Calculated properties

Crystal; Symmetry; Case; Method; Remark; Pair binding energy (positive when binding is favorable) [eV]
cubic molybdenum; Im-3m; Si-F complex (substitutional Si and off-center substitutional F on two Mo sites), 4.64 Å pair in a 108-site cell, parent sites 4.46 Å apart, 1 host atom common to both first shells, F–Mo coordination number 5; DFT-r2SCAN; "this method missed its lab check on indium's pairs in Cu and Ag; may include binding to the vacancy beside F; may not be converged with the k-mesh"; -0.039